Simulation summary

Q: What does HSE06 on r²SCAN geometries give for heavily tin-doped 3C-SiC (F-43m, doping concentration 3.0×10²¹ cm⁻³, 6.25% Si-site substitution) (periodic array of neutral dopants, at the undoped r2SCAN lattice, no spin-orbit coupling) (remark: not checked against measurements)?
A: The band velocity relative to the undoped band's (corrected for the array's band folding, conduction band, at the level that one electron per dopant would reach) is 0.99, the spectral weight kept by the unfolded band (conduction band, at the level that one electron per dopant would reach) is 97 %, the share of the band on Sn (conduction band, at the level that one electron per dopant would reach) is 7.6 % and the share of the band on the replaced atom before doping (conduction band, at the level that one electron per dopant would reach) is 4.7 %.

Task: estimate the TASK on r²SCAN geometries result for InGaZnO4 (R3m) with [Nb_Ga] = 7.7×10²⁰ cm⁻³ (6.25% of all Ga sites) (crystal with Ga and Zn in separate layers, periodic array of neutral dopants, at the undoped r2SCAN lattice, site symmetry m, no spin-orbit coupling) (remark: not checked against measurements; another form is close in energy, and other methods may prefer it).
Answer: band velocity relative to the undoped band's (corrected for the array's band folding, at the Fermi surface) 0.98, spectral weight kept by the unfolded band (at the Fermi surface) 98 %, share of the band on Nb (at the Fermi surface) 0.9 % and share of the band on the replaced atom before doping (at the Fermi surface) 1.1 %

Q: What does LAK on r²SCAN geometries give for molybdenum-doped SnO2 (space group P42/mnm) with 4.17% of the tin substituted (1.1×10²¹ dopant atoms/cm³) (periodic array of neutral dopants, at the undoped r2SCAN lattice, no spin-orbit coupling) (remark: not checked against measurements)?
A: The band velocity relative to the undoped band's (corrected for the array's band folding, conduction band, at the level that one electron per dopant would reach) is 0.95, the spectral weight kept by the unfolded band (conduction band, at the level that one electron per dopant would reach) is 96 %, the share of the band on Mo (conduction band, at the level that one electron per dopant would reach) is 0.6 % and the share of the band on the replaced atom before doping (conduction band, at the level that one electron per dopant would reach) is 2.3 %.

Q: What does LAK on r²SCAN geometries give for N-site-doped GaN (P63mc, [Si]/([Si]+[N]) = 2.78%, N_Si = 1.2×10²¹ cm⁻³) (periodic array of neutral dopants, at the undoped r2SCAN lattice, no spin-orbit coupling) (remark: not checked against measurements)?
A: The band velocity relative to the undoped band's (corrected for the array's band folding, valence band, at the level that one hole per dopant would reach) is 0.96, the spectral weight kept by the unfolded band (valence band, at the level that one hole per dopant would reach) is 68 %, the share of the band on Si (valence band, at the level that one hole per dopant would reach) is 0.3 % and the share of the band on the replaced atom before doping (valence band, at the level that one hole per dopant would reach) is 2.1 %.